Calculated properties

Compound & System & Theory & Remark & Cl 2p3/2 core-level binding energy (CLBE, Fermi-level reference, aligned to one measured peak) [eV] \\
\hline
0.25 ML O(hcp)/Ru(0001)-(2×2) & Cl atom (bonded to Nb, and to Ru of the surface; one of 2 alike) of intact adsorbed NbCl5, adsorbed at a surface density of 0.99 × 10¹⁴ per cm² & r2SCAN ΔSCF on r2SCAN+rVV10 geometries & its lab check passed, but had no case like this & 198.53 \\